## AlTaN<sub>2</sub> (aluminum tantalum nitride) in P6<sub>3</sub>/mmc, (10-12) face
r²SCAN results
WF: 4.49 eV

## BaSrCuSi in Pmmn, (001) surface
r²SCAN results
WF: 2.32 eV

## simple cubic As(221) surface
r²SCAN results
WF: 4.74 eV
measured: As (R-3m): work function = 4.79 eV (photoelectric)

## BaNi2B2 in I4/mmm, (103) surface, no spin
r²SCAN results
WF: 3.14 eV

## HfBe in Cmcm, (130) surface
r²SCAN results
WF: 4.19 eV

## intermetallic VMn(102) surface in P4/nmm, treated as non-magnetic
PBE results
WF: 4.78 eV

## WS<sub>3</sub> (tungsten sulfide) in P2<sub>1</sub>/m, (20-1) face
r²SCAN+rVV10 results
WF: 5.82 eV

## CsCl-type MgHg(111) surface
r²SCAN results
WF: 3.89 eV

## δ′-NbN(10-11) surface in P6<sub>3</sub>/mmc
PBE results
WF: 3.78 eV
measured: NbN (phase not stated): work function = 3.92 eV

## La<sub>3</sub>Ta<sub>2</sub>N<sub>6</sub> (lanthanum tantalum nitride) in I4/mmm, (101) face
r²SCAN results
WF: 2.45 eV

## orthorhombic Ni<sub>2</sub>Si(013) surface, treated as non-magnetic
r²SCAN results
WF: 5.10 eV
measured: Ni2Si (Pnma): work function = 4.94 eV

## ThS (thorium sulfide) in Fm-3m, (100) face
PBE results
WF: 2.24 eV
measured: ThS (Fm-3m): work function = 3.4 eV (Richardson constant 100 A/cm2K2)

## PbCe2N2 (lead cerium nitride) in I4/mmm, No. 139, (103) face
r²SCAN results
WF: 3.43 eV

## intermetallic PtHg<sub>2</sub>(110) surface in P4/mmm
PBE results
WF: 4.23 eV

## intermetallic Ti<sub>2</sub>Ta(100) surface in I4/mmm
PBE results
WF: 3.53 eV

## intermetallic Na<sub>2</sub>LaPt<sub>2</sub>(0001) surface in P-3m1
r²SCAN+rVV10 results
WF: 2.42 eV